Calculated properties

[r2SCANh] SnGeTe2 (P4/mmm) (remark: doubtful: it includes the strain energy of another functional's geometry): mixing energy relative to SnTe and GeTe in the Fm-3m structure = 40.38 meV atom⁻¹
[PW91] Sn3GeTe4 (Pm-3m) (remark: doubtful: it includes the strain energy of another functional's geometry): mixing energy relative to SnTe and GeTe in the Fm-3m structure = 23.17 meV atom⁻¹